Simulation summary

Hg3Zn3Se4Te2 (Cm), 2 GPa by DFT (PBEsol) -> average volume per atom 26.4 Å³/atom
ScZrSi2Bi2 (P4mm) by HISS -> average volume per atom 21.5 Å³/atom